r2SCAN+rVV10 run on RuIr3 [P63/mmc], Cr substituting for Ru, 1 in 6 finished: density of states within about 0.4 eV of the Fermi level = 1.016 states/eV per atom